Computed values

PBE run on trigonal MgCdZnO₃ in No. 156, under uniaxial strain of -1.5% in the [11̄00] direction finished: lattice parameter a = 3.107 Å, c = 7.818 Å, mass density = 6.285 g/cm3, mean NN distance = 2.167 Å, minimum first-shell coordination distance d_min of Mg = 2.124 Å, distance from Mg to its farthest first-shell neighbor = 2.166 Å
PBEsol run on ZrNbSi2 in Pmmm finished: lattice parameter a = 3.706 Å, unit cell dimension b = 3.808 Å, c = 4.663 Å, mass density = 6.064 g/cm3, mean NN distance = 2.657 Å